[PBE] BeBrCl2Li (Cmc21, orthorhombic): formation enthalpy = -1.49 eV per atom
[r2SCAN] mackinawite (FeS) (P4/nmm, tetragonal), treated as non-magnetic: formation enthalpy = -0.31 eV per atom; vs observed: FeS (troilite, P-62c): formation enthalpy -100 kJ/mol, or -0.5182 eV/atom (298.15 K)
[HSE06] Na3O5Re (P3121, trigonal): formation enthalpy = -1.76 eV per atom
[r2SCAN+U+rVV10] Cl5Cr2Rb (Cmmm, orthorhombic): net magnetic moment μ = 0.00 μB per atom